Calculated properties

r²SCAN molecular dynamics predicts that the recoil ejection of Si(CH3) from the surface of Si(111), with one CH3 on each top Si atom (kick along the outward normal to the group Si(CH3) as a whole, which has 3 Si-Si bonds to the surface and whose Si lies 2.30 Å below the highest atom, 1.15 nm² cell at 0 K, one trajectory after a recoil of 8.971 eV) has a rise of the Si(CH3) (at 120.76 fs) of 3.51 Å and a rise of the Si(CH3) (at 152.26 fs) of 4.02 Å.